Computed values

Calculations on Hf2ZrSnS8 (P1) (P1 ordering) with N12 (remark: doubtful: it includes the strain energy of another functional's geometry) yield an energy of formation of -1.15 eV per atom. Calculations on AuSbO2 (P63/mmc) with r2SCAN (remark: doubtful) yield an energy of formation of -0.63 eV per atom.